First-principles data

## ZrTiO4 (P2/c), +2% biaxial strain in the (010) plane, other dimensions held
rigid-ion Morse (force field) results
energy relative to the unstrained cell: 12.32 meV/atom
mean in-plane stress, positive in tension: 7.417 GPa

## ordered Si0.5Ge0.5 (P3m1, #156), +2% (10-10) biaxial strain
rVV10 results
energy relative to the unstrained cell: 8.890 meV/atom
mean in-plane stress, positive in tension: 3.082 GPa

## ordered Zn0.25Cd0.75O (P-43m, #215), ε_[001] = +2.25%, uniaxial
GGA-PBE results
energy relative to the unstrained cell: 0.762 meV/atom
uniaxial stress, positive in tension: 0.757 GPa

## orthorhombic MnP (Pnma, #62), ε = +3% along [010], all other strain components zero
GGA-PBE results
remark: doubtful
energy relative to the unstrained cell: 6.753 meV/atom

## lithium titanium oxide Li2TiO3 (Immm, #71), under +2.25% shear between [001] and [100]
rigid-ion Morse (force field) results
energy relative to the unstrained cell: 0.553 meV/atom
shear stress: 0.883 GPa

## Ga3AlN2As2 (Cmm2), +2% biaxial strain in the (001) plane, other dimensions held
MACE-MPA-0 (machine-learned potential) results
remark: doubtful: it relaxed to a cell whose proportions differ from the given one's by over 8%
energy relative to the unstrained cell: 5.978 meV/atom
mean in-plane stress, positive in tension: 2.809 GPa

## Fe5Pt2Ni4Ag intermetallic (Pmm2, #25), under +2.25% shear between [010] and [001]
MACE-MPA-0 (machine-learned potential) results
energy relative to the unstrained cell: 2.255 meV/atom
shear stress: 2.499 GPa

## BiSb3Se3Te3 (R3m, #160), +1.6% (001) biaxial strain
PBE+D3(BJ) results
energy relative to the unstrained cell: 3.508 meV/atom
mean in-plane stress, positive in tension: 1.186 GPa

## TaSi2CGe2 (P3m1, #156), -4.5% (0001) biaxial strain, out-of-plane dimension fixed
MACE-MPA-0 (machine-learned potential) results
energy relative to the unstrained cell: 37.84 meV/atom
mean in-plane stress, positive in tension: -8.557 GPa

## GaBiO4 (P3121), +3% biaxial strain in the (0001) plane, other dimensions held
GGA-PBE results
energy relative to the unstrained cell: 2.478 meV/atom
mean in-plane stress, positive in tension: 1.069 GPa

## Pb2ZrTiO6 (P4mm), -3% uniaxial strain along [001]
GGA-PBE results
energy relative to the unstrained cell: 1.701 meV/atom
uniaxial stress, positive in tension: -1.261 GPa

## hafnium zirconium tin sulfide HfZrSnS6 (P3m1, #156), +2% (0001) biaxial strain, out-of-plane dimension fixed
PET-OMAD-S+D3(BJ) (machine-learned potential) results
energy relative to the unstrained cell: 8.510 meV/atom
mean in-plane stress, positive in tension: 3.200 GPa